Compound; Symmetry; Case; Theory; Workfunction [eV]
Pd8Pt3Mg2; P-1; (010) slab, film thickness 17.7 Å; rev-vdW-DF2; 4.51